Calculated properties

According to PBEsol, ordered W0.6Mo0.4(001) in No. 12 (10.0 Å thin film) has a specific surface energy of 3.65 J/m2.
At the BLYP level, As1 Ga3 P1 Sb1(11-20) in No. 156 (6.1 Å thin film) (remark: doubtful: it includes the strain energy of another functional's geometry) shows a specific surface energy of 0.36 J/m2.
According to PBEsol, the (11-20) surface of PbSnSeTe in R3m (8.7 Å film) has a specific surface energy of 0.32 J/m2.
According to PET-MAD-S 1.6 (machine-learned potential), the (100) surface of chalcostibite CuSbS2 in Pnma (12.0 Å film) has a specific surface energy of 0.46 J/m2.
According to r²SCAN, the (010) surface of NbMo in Cmmm (4.6 Å film) has a specific surface energy of 2.60 J/m2.
According to PBEsol, Ga2 In1 O6 Sc1(10-10) in No. 164 (5.7 Å thin film) has a specific surface energy of 0.88 J/m2.
At the PET-OMat-S (machine-learned potential) level, the (001) surface of α-MoSi2 in I4/mmm (7.8 Å film) shows a specific surface energy of 2.11 J/m2.
According to SevenNet-l3i5 (machine-learned potential), Cu1 Li2 O2(010) in No. 71 (7.4 Å thin film) has a specific surface energy of 0.56 J/m2.